First-principles data

When antipolar orthorhombic Hf0.5Zr0.5O2 (Pbca) with 6.25 cat.% Ga, 6.25 cat.% Sc and charge-compensating oxygen vacancies (3.12% of O sites) (σ = 0, single SQS configuration, Hf14Zr14Ga2Sc2O62) is calculated with HSE06 on r2SCAN+rVV10 geometries (remark: not checked against measurements; a more distorted form of the stress-free polar phase is lower), the energy above the polar orthorhombic phase (Pca2_1) is -0.3 meV per formula unit.
We ran r2SCAN on HSE06 geometries on the O_i–C_Si center in β-Si3N4 [P6_3/m, no. 176] (charge -1, spin 1/2, about C1 symmetry, nucleus: N with 3 Si at 1.72 to 1.76 Å, 2.92 Å from the atom with the most spin) (remark: this charge is never the stable one) and found that its ¹⁴N quadrupole coupling constant e²qQ/h is -1.78 MHz and its atomic spin population (Voronoi partitioning) is 0.053 electrons.